DFT results

[hybrid DFT (HSE06)] Cr2O5 (space group C2/m, no. 12): volume = 15 Å³/atom
[r2SCAN+U+V] FeB2O3F2 (space group Cm, no. 8), element: Fe: average U value from linear response theory with r²SCAN = 6.27 eV, metal–ligand ⟨V⟩ (LR, r2SCAN) = 0.98 eV
[DFT (r2SCAN)] Sr2ScVO6 (space group C2/m, no. 12): formation enthalpy = -3.2 eV atom⁻¹
[PBEsol+DMFT at 600 K with a fixed double counting, paramagnetic] Fe2NiSi (space group F-43m), double counting: fixed, kelvin: 600: paramagnetic DMFT band gap = 0.0 eV, largest long-lived local moment of the paramagnet along a single axis from dynamical mean-field theory = 2.3 μB, largest DMFT instantaneous on-site magnetic moment (z component) = 2.61 μB
[r2SCAN+rVV10] CsTlAg2Te2 (space group P-3m1, no. 164): volumetric mass density = 6.84 g cm⁻³, energy relative to competing phases = 11 meV per atom, cohesive energy of the solid = 2.92 eV atom⁻¹
[HSEsol] Ba2SnBr3Cl3 (space group Pnma, no. 62): theoretical E_g = 4.4 eV
[r2SCAN+rVV10] AgVO3 (space group I41md, no. 109): volumetric mass density = 5.59 g cm⁻³, energy relative to competing phases = 81 meV per atom, cohesive energy of the solid = 5.13 eV atom⁻¹ [measured: AgVO3 (orthorhombic): density 5200 kg/m³]
[DD-r2SCANH with spin-orbit coupling] RbPO3 (space group Cc, no. 9): theoretical E_g = 9.7 eV
[DFT (r2SCAN)] UCuPN (space group P4/nmm, no. 129): energy released on reaction with ice = 0.93 eV per molecule
[DFT (PBE)] Ag2Te (space group P-3m1, no. 164): formation enthalpy = 0.1 eV atom⁻¹ [measured: Ag2Te (P21/c): formation enthalpy -36 kJ/mol, or -0.124 eV/atom (298.15 K)]
[DFT (PBE)] DyPtCuGe2 (space group P4/nmm, no. 129) (remark: 4f moments left out): net spin moment = 0.0 Bohr magnetons per atom
[r2SCAN+rVV10] LiOH (space group Imm2, no. 44): volumetric mass density = 1.88 g cm⁻³, energy relative to competing phases = 105 meV per atom, cohesive energy of the solid = 3.83 eV atom⁻¹ [measured: LiOH (P4/nmm): cohesive energy 1111.1 kJ/mol, or 3.8387 eV per atom (standard enthalpy of atomisation at 298 K); LiOH (tetragonal, P4/nmm): density 1.46 g/cm³ (298 K)]
[DFT (r2SCAN)] Mg2VNi3Sb3 (space group Imm2, no. 44): formation enthalpy = -0.4 eV atom⁻¹
[r2SCAN+U] NiRh2O4 (space group Imma): net spin moment = 0.0 Bohr magnetons per atom
[hybrid DFT (HSE06)] Li3Lu3Te2O12 (space group P1): theoretical E_g = 5.3 eV
[r2SCAN+rVV10] Ba2La6O11 (space group P-3m1): volume = 17 Å³/atom